## Ni7Sn in Fm-3m
r2SCAN results
colour CIELAB (L*): 83
colour CIELAB (a*): -1
colour CIELAB (b*): 2
colour CIELAB (C*): 2

## Pd8Sb2As in C2/m
r2SCAN results
colour CIELAB (L*): 77
colour CIELAB (a*): 1
colour CIELAB (b*): 6
colour CIELAB (C*): 6

## Li4Cd in C2/m
r2SCAN results
colour CIELAB (L*): 94
colour CIELAB (a*): -7
colour CIELAB (b*): 26
colour CIELAB (C*): 27

## La3Cu2In7 in Cmmm
r2SCAN results
colour CIELAB (L*): 80
colour CIELAB (a*): -1
colour CIELAB (b*): 4
colour CIELAB (C*): 5

## AuP2 in Cmmm
r2SCAN results
colour CIELAB (L*): 71
colour CIELAB (a*): 3
colour CIELAB (b*): 9
colour CIELAB (C*): 10

## Fe2Sc3B2N3 in I4/mmm
r2SCAN results
colour CIELAB (L*): 71
colour CIELAB (a*): -4
colour CIELAB (b*): 0.00
colour CIELAB (C*): 4

## Ba2Ag4SnSb3 in P-4m2
r2SCAN+rVV10 results
colour CIELAB (L*): 68
colour CIELAB (a*): -2
colour CIELAB (b*): -5
colour CIELAB (C*): 6

## ZnInGa2 in P4/mmm
r2SCAN results
colour CIELAB (L*): 97
colour CIELAB (a*): 0.00
colour CIELAB (b*): 0.00
colour CIELAB (C*): 0.00

## Ca3Ag3In8 in Immm
r2SCAN results
colour CIELAB (L*): 84
colour CIELAB (a*): 1
colour CIELAB (b*): -2
colour CIELAB (C*): 2

## TaV2Al in P4/mmm
r2SCAN results
colour CIELAB (L*): 78
colour CIELAB (a*): -2
colour CIELAB (b*): 4
colour CIELAB (C*): 5

## GdMgAg2 in Fm-3m
r2SCAN results
colour CIELAB (L*): 79
colour CIELAB (a*): 2
colour CIELAB (b*): 15
colour CIELAB (C*): 15

## LaZnAs2 in P4/nmm
r2SCAN results
colour CIELAB (L*): 65
colour CIELAB (a*): -2
colour CIELAB (b*): -10
colour CIELAB (C*): 11